First-principles data

[r²SCAN] AlP in F-43m, on the lattice of AlAs (remark: without LO-TO splitting): ω_max(Γ) = 385 cm^-1; vs lab value: unstrained AlP (F-43m): zone-centre TO phonon 54.3 meV
[LDA] half-Heusler YPtBi, -3% biaxial strain in the (111) plane (remark: without LO-TO splitting): ω_max(Γ) = 185 cm^-1
[SevenNet-l3i5 (machine-learned potential)] PtNi3Pb2Si2 in Pm (remark: without LO-TO splitting): ω_max(Γ) = 404 cm^-1
[rigid-ion Morse (force field)] Ba2ZrTiO6 in Amm2, +2% biaxial strain in the (100) plane, other dimensions held (remark: without LO-TO splitting): ω_max(Γ) = 762 cm^-1